Calculated properties

When Al$_{2}$YN$_{3}$ [Cmc2$_{1}$, #36] is calculated with HSE06 hybrid DFT, the electronic permittivity is 4.84, the refractive index is 2.20, the birefringence is 0.025, the reflectance below the gap is 0.141 and the electronic polarisability is 9.98 Å³ per formula unit.